Computed values

Within HSE06, the Ti_Al-Zn_Al complex in AlN (lowest-energy configuration for each charge state) (remark: its two charges lie on unlike sites or axes; not checked against measurements) is found to have a transition level above valence band (0/-1) of 4.09 eV, a pressure coefficient of the transition level's height above the valence band (0/-1) of 15 meV/GPa and a pressure coefficient of the transition level's depth below the conduction band (0/-1) of 28 meV/GPa. a polar Pca2_1 Hf0.5Zr0.5O2(001) slab between the O faces of two IrO2(100) electrodes shorted together (8 cation planes thick, ordered alloy, rutile IrO2 strained to fit the film, abrupt single-domain model, polarization counted from cubic fluorite, with 1/2 O added and 1/2 H added for each outermost cation at its top interface, polarized away from the top interface) was studied in PBEsol with a finer k-mesh on r2SCAN+rVV10 geometries (remark: the same calculation in HSE06 missed its lab check), where its electron barrier (interface that the polarization points away from) equals 3.31 eV, its electron barrier (interface that the polarization points toward) equals 1.27 eV, its hole barrier (interface that the polarization points away from) equals 0.74 eV and its hole barrier (interface that the polarization points toward) equals 2.78 eV. an excess Co atom in non-crystalline Al3O3N (mean over the most stable site of each cell) was studied in r2SCAN+rVV10 on r2SCAN geometries (remark: not checked against measurements; a learned potential made the glass), where its transition level above valence band (+3/+2) equals 0.40 eV, its transition level above valence band (+2/+1) equals 1.22 eV, its transition level above valence band (+1/0) equals 2.96 eV and its transition level above valence band (0/-1) equals 3.52 eV. Within r2SCAN, Re on Zn's site in wurtzite ZnO [P63mc] (net spin 1 μB at charge +4 and 2 μB at charge +3) (remark: an unsure charge correction; one charge would lose its carrier to a band; such barriers missed their lab check, and real ones can be far lower) is found to have a classical capture barrier from the configuration-coordinate curves (hole capture at charge +3) of 0.60 eV. The As_N-Be_Ga complex in GaN (charge -1, atom: Be with 3 N at 1.78 Å and 1 As at 2.12 Å, part of the defect) was studied in r2SCAN ΔSCF (remark: such values missed their lab check, which had only other elements), where its core-level Be 1s binding-energy shift (relative to Be on Ga's site at charge -1) equals -0.53 eV. Within r2SCAN, Si-site B at the Si core of the 90° Lomer dislocation in cubic SiC [F-43m] (Burgers vector 1/2⟨110⟩, line along ⟨110⟩, glide plane (001), core structure: 5/7 ring, one defect per 12.3 Å of line) (remark: this method missed its lab check in Si; the crystal between the cell's cores is strongly sheared) is found to have a binding energy to the dislocation (positive if they attract, Fermi level at mid-gap, charge +1 at the core and -1 in the bulk) of 1.03 eV, a binding energy to the dislocation (positive if they attract, charge +1) of 2.62 eV, a binding energy to the dislocation (positive if they attract, charge 0) of 1.82 eV and a binding energy to the dislocation (positive if they attract, charge -1) of 1.08 eV. Within HSE06, an O vacancy with extra NH, near the a-SiO2/a-InGaZnO4 interface (within non-crystalline InGaZnO4, 2.2 Å from interface no. 1) (remark: one site in one model; the passivant doesn't stay bonded at the defect; the defect moves or rebonds away from this site; this method missed its lab check) is found to have an isotropic N-14 hyperfine coupling of the atom with the most spin (charge state +4) of 24.3 MHz. An ordered monolayer of the carboxylic acid C11H5F17O2 (R-COOH → RCOO* + ½ H2, R = 1H,1H,2H,2H-perfluorodecyl) on bare Ag(111) surface (coverage 2.32 molecules nm⁻², 1 per surface cell) was studied in rev-vdW-DF2 (remark: this kind of calculation missed its lab check; such tilts were far too large), where its tilt of the tails from the surface normal equals 55 degrees. A W atom (bonded to 1 H at 1.84 Å and 10 W at 2.65 to 3.18 Å; bonded to the added H; 2.1 Å into the electrode from the electrode's outer plane) at interstitial H (3.3 Å into the electrode from the electrode's outer plane) in a stack of monoclinic HfO2(010) between W(110) electrodes with 5.6 more O per nm² was studied in LAK ΔSCF on r2SCAN geometries (remark: atoms' shifts narrowly missed their lab check; one small model of the interface), where its core-level W 4f binding-energy shift (relative to the same atom without the defect) equals 0.13 eV. Within r2SCAN, the F_O-Ge_Si complex in quartz (SiO2) [P3_221] (lowest-energy configuration for each charge state) (remark: the supercell may bias an open shell's anisotropy; not checked against measurements) is found to have a lowest principal value of the elastic dipole (positive if it expands the crystal) (charge 0) of 2.5 eV, a middle principal value of the elastic dipole (positive if it expands the crystal) (charge 0) of 4.2 eV and a highest principal value of the elastic dipole (positive if it expands the crystal) (charge 0) of 7.0 eV. Al(N(CH3)2)3 adsorbed on Al/Sc-terminated Al3Sc(111) precovered with 15.3 Al per nm² (slab area 2.03 × 10⁻¹⁴ cm² per cell) was studied in rev-vdW-DF2 (remark: the surface itself rearranges), where its net Bader charge on the adsorbate equals -0.69 e, its work function change on adsorption equals -0.59 eV and its highest harmonic wavenumber of the adsorbate equals 3032 cm-1. The Cu_Si defect in sinoite (Si2N2O) (total spin moment of 3 μB in the 0 charge state and 2 μB in the -1 charge state) was studied in DD-r2SCAN + one-dimensional multiphonon theory with HSE06 coupling (remark: a real capture probably passes through an excited state; from an extrapolated curve; near or past the s-wave limit, so it only shows fast capture; depends on where the coupling is taken; such values missed their lab check badly, and real capture can be far faster), where its direct multiphonon capture cross-section at 300 K (hole capture at charge -1) equals 7.5e-15 cm². Within LAK on r2SCAN geometries, an H atom (neighbours Ga at 1.59 Å (which has 3 O), In at 1.99 Å (4 O); nearest O at 2.56 and 2.64 Å) at an O vacancy holding two H (charge 0; as two H on metals; the missing O was bonded to 2 In and 1 Ga; nearest metals Ga at 1.8 Å, In at 2.1 Å, In at 2.5 Å, Ga at 3.0 Å and Zn at 3.0 Å) in amorphous In-Ga-Zn oxide (In:Ga:Zn = 2:3:1) (remark: such values missed their lab check, which had only other elements; a learned potential made the glass) is found to have a quadrupole coupling C_Q of ²H of 0.093 MHz and a field-gradient asymmetry η of 0.09. Within r2SCAN, an O atom (bonded to 2 In and 2 Zn at 1.93 to 2.24 Å) in amorphous In-Zn oxide (In:Zn = 1:3) (defect-free, quenched sample 6) (remark: such values missed their lab check; a learned potential made the glass) is found to have a quadrupole coupling C_Q of ¹⁷O of 1.08 MHz and a field-gradient asymmetry η of 0.41. Within r2SCAN, an O atom (bonded to 3 In and 1 Zn; 2.40 Å from the defect) at interstitial H (charge +1; as a hydroxyl; nearest metals In at 2.6 Å, In at 2.7 Å, In at 2.7 Å, In at 2.8 Å and In at 2.9 Å) in amorphous indium zinc oxide with an atomic In:Zn ratio of 1:1 (remark: such values missed their lab check; a learned potential made the glass) is found to have a quadrupole coupling C_Q of ¹⁷O of -1.97 MHz and a field-gradient asymmetry η of 0.65. Within r2SCAN, a Zn atom (with a share of the trapped electrons; neighbours O at 1.96, 2.03 and 2.06 Å; nearest metal Zn at 2.40 Å; 1.92 Å from the defect) at an O vacancy holding one H (charge -1; as H on metal; the missing O was bonded to 1 Ga and 3 Zn; nearest metals Zn at 1.8 Å, Zn at 1.9 Å, Zn at 1.9 Å, Ga at 2.3 Å and Zn at 3.2 Å) in amorphous Ga-Zn oxide (Ga:Zn = 1:2) (remark: not checked against measurements; a learned potential made the glass; metals trap two of the electrons, and in HSE06 such forms are almost never as stable as charge +1; without the cell's charged background, about 0.2 eV higher per unit of positive charge; with the core hole its sign may differ) is found to have an initial-state Zn 1s binding-energy shift (relative to its element's mean in the defect-free film) of 0.59 eV and an initial-state Zn 1s binding-energy shift (relative to the same atom without the defect) of 0.36 eV.